Computed values

According to r2SCAN+rVV10, monoclinic rubidium potassium bismuth bromide (Rb2KBiBr6) (space group P21/c) has a principal EFG component Vzz at the Rb site of -1.84 ×10²¹ V/m², an electric field gradient asymmetry η at the rubidium nucleus of 0.58, an absolute value of eQV_zz/h at the rubidium nucleus of 5.94 MHz, a highest pure quadrupole resonance frequency of rubidium of 3.13 MHz, a principal EFG component Vzz at the K site of 0.62 ×10²¹ V/m² and an electric field gradient asymmetry η at the potassium nucleus of 0.24.

According to r2SCAN, cubic hafnium ruthenium boride (HfRu3B) (space group Pm-3m) has a mean atomic volume of 13.7 Å³ per atom.

At the r2SCAN level, monoclinic Ti4Zn3Al2 intermetallic (space group C2/m) shows a total magnetic moment per atom of 0.00 μ_B/atom.

According to r2SCAN+rVV10, orthorhombic sodium plutonium cadmium antimonide (Na2PuCdSb2) (space group Pmc21) has a Fermi-level density of states of 0.31 per eV per atom.

At the r2SCAN+U level, tetragonal cerium americium vanadium oxide (Ce3AmV4O16) (space group P-4m2) shows a Ce-projected spin moment magnitude from a calculation with spin-orbit coupling of 0.89 μB, an Am-projected spin moment magnitude from a calculation with spin-orbit coupling of 5.35 μB and a total spin magnetization with SOC of 8.80 μB per formula unit.

At the r2SCAN level, rhombohedral yttrium zinc telluride (Y2Zn2Te) (space group R-3m) shows a principal EFG component Vzz at the Te site of 1.92 ×10²¹ V/m² and an electric field gradient asymmetry η at the tellurium nucleus of 0.00.

At the r2SCAN+rVV10 shifted to the HSE06 gap level, rhombohedral La2SiCl2 (space group R-3m) shows a computed optical absorption onset relative to Eg of 0.18 eV, a direct optical absorption onset E_onset at 10 μm⁻¹ of 0.85 eV, a coefficient of direct absorption for 589 nm light of 26 per μm and an ideal solar cell efficiency for a 0.5 μm thick absorber with direct absorption only of 17.2 %.

At the r2SCAN level, orthorhombic Y3Au5Al6 intermetallic (space group Pmmn) shows a worst-axis ρ0λ of 87.7 ×10⁻¹⁶ Ω m².

At the r2SCAN+rVV10 level, monoclinic HgGeSe (space group P21/m) shows a R(450 nm) of 53 %, a R(550 nm) of 52 %, a R(633 nm) of 50 % and a R(650 nm) of 50 %.

At the r2SCAN level, orthorhombic lanthanum gallium silicide (LaGaSi) (space group Pmma) shows a modulus of rigidity of 56.6 GPa, a Young's modulus of 138 GPa, a Poisson's ratio of 0.22, a density ρ of 5.81 g/cc, a B of 79.2 GPa and a universal anisotropy of 0.16.

According to r2SCAN+rVV10 shifted to the HSE06 gap, CsEuI2Cl (space group P4/mbm) has a direct optical absorption onset E_onset at 1 μm⁻¹ of 3.38 eV, a computed optical absorption onset relative to Eg of 0.19 eV, a direct optical absorption onset E_onset at 10 μm⁻¹ of 3.88 eV, a coefficient of direct absorption for 589 nm light of 0.00 per μm and an ideal solar cell efficiency for a 0.5 μm thick absorber with direct absorption only of 1.7 %.

According to r2SCAN, tetragonal NbPt9Zn2 intermetallic (space group P4/mmm) has an ε2^inter(0.5 eV) of 33, an ε2^inter(0.75 eV) of 39, an ε2^inter(1 eV) of 48, an ε2^inter(1.25 eV) of 35, an ε2^inter(1.5 eV) of 36 and an ε2^inter(2 eV) of 45.

According to r2SCAN, monoclinic Cu5Au3Zn3 intermetallic (space group Cm) has a mean atomic volume of 14.2 Å³ per atom.

At the r2SCAN+rVV10 level, trigonal rubidium silver magnesium bromide (Rb3Ag2MgBr9) (space group P-3m1) shows a worst-axis ρ0λ of 149 ×10⁻¹⁶ Ω m².

At the r2SCAN+U shifted to the HSE06 gap level, Cu2MnZr8(PO4)12 (space group P-1) shows a long-wavelength limit of the optical refractive index n∞ of 1.68, a clamped-ion dielectric permittivity ε(∞) of 2.83, an index of refraction n for 589 nm light of 1.70, a double refraction at long wavelengths of 0.012, a birefringence at 589 nm of 0.014 and an Abbe number of 45.

At the HSE06 level, monoclinic sodium zinc gallium bromide (NaZnGaBr4) (space group P21/m) shows a computed minimum direct energy gap of 4.21 eV and a computed SOC-corrected band gap of 3.96 eV.

At the r2SCAN+rVV10 level, orthorhombic Cs2KTlBi2 intermetallic (space group Ibam) shows a thallium 6p occupation number per atom of 1.8, a bismuth 6s occupation number per atom of 1.7, a normalized first moment of the occupied Bi 6s projected density of states about the VBM of -9.87 eV, a bismuth 6p occupation number per atom of 4.1 and a normalized first moment of the occupied Bi 6p projected density of states about the VBM of -0.96 eV.

According to r2SCAN, tetragonal barium palladium bismuth arsenide (Ba2Pd4BiAs3) (space group P-4m2) has a density ρ of 8.42 g/cc.

According to r2SCAN, hexagonal lanthanum nickel arsenide (LaNiAs) (space group P63/mmc) has a R(450 nm) of 40 %, a R(550 nm) of 45 %, a R(633 nm) of 47 % and a R(650 nm) of 46 %.

According to r2SCAN, rhombohedral copper nickel titanium sulfide (Cu3NiTi8S16) (space group R3m) has a computed E_gap of 0.00 eV.

At the r2SCAN level, orthorhombic Mg4In3Sn intermetallic (space group Pmma) shows an ε2^inter(0.5 eV) of 166, an ε2^inter(0.75 eV) of 91, an ε2^inter(1 eV) of 48, an ε2^inter(1.25 eV) of 35, an ε2^inter(1.5 eV) of 25 and an ε2^inter(2 eV) of 20.

At the r2SCAN level, BaIrAl (space group Pnma) shows an unscreened free-electron (Drude) plasma energy of 3.14 eV, a smallest principal Drude plasma energy ħω_p of 2.69 eV, a first (lowest) plasmon energy of 9.87 eV, a plasmonic quality factor −ε1/ε2 at 633 nm of 0.02, a solar-weighted absorptance of an optically thick sample of 44 % and a T_vis of a 10 nm film of 28 %.

At the r2SCAN level, tetragonal Ca3Ag2Au intermetallic (space group P4/mmm) shows a modulus of rigidity of 17.0 GPa, a Young's modulus of 45.3 GPa, a Poisson's ratio of 0.33, a density ρ of 6.02 g/cc, a B of 44.7 GPa and a universal anisotropy of 0.13.

According to r2SCAN+U, tetragonal copper magnesium manganese oxide (CuMg6MnO8) (space group P4/mmm) has a 11 component of the elastic stiffness tensor in Voigt notation of 277 GPa, a 12 component of the elastic stiffness tensor in Voigt notation of 114 GPa, a 13 component of the elastic stiffness tensor in Voigt notation of 127 GPa, a 33 component of the elastic stiffness tensor in Voigt notation of 239 GPa, a 44 component of the elastic stiffness tensor in Voigt notation of 125 GPa and a 66 component of the elastic stiffness tensor in Voigt notation of 135 GPa.